Simulation summary

When Ca on the Sr site in hexagonal AgPSr in #194 (1 of 18 replaced) is calculated with hybrid DFT (HSE06), the substitutional energy is 0.19 eV.
When Pb on the Ge site in cubic AlGeV6 in #200 (1 of 4 replaced) is calculated with DFT (PBEsol), the substitutional energy is 2.19 eV.
When As substituting for Te in Cd4HgSeTe4 in I-4 (1 in 12) is calculated with hybrid DFT (HSE06) (remark: doubtful: it includes the strain energy of another functional's geometry), the substitutional energy is 1.86 eV.
We ran hybrid DFT (HSE06) on Cd on the Au site in tetragonal Au4CaPd2 in #139 (1 of 16 replaced) and found that its substitutional energy is -0.36 eV.
We ran DFT (r2SCAN) on Se substituting for Nb in ilmenite-type LiNbO3 in R-3 (1 in 8) and found that its substitutional energy is 8.95 eV.
We ran hybrid DFT (HSE06) on Ga on the Al site in a sheet of AlAsSSi (1 of 12 replaced) and found that its substitutional energy is 0.52 eV.
When Mo substituting for Nb (next to 9 Nb and 5 Ta) in Ta2Nb5 in C2/m (1 in 20) is calculated with hybrid DFT (HSE06), the substitutional energy is -0.23 eV.
When Ga on the Hg site (next to 2 Se and 2 Te) in triclinic Cd2Hg2Se3Te in #1 (1 of 8 replaced) is calculated with DFT (r2SCAN), the substitutional energy is -0.23 eV.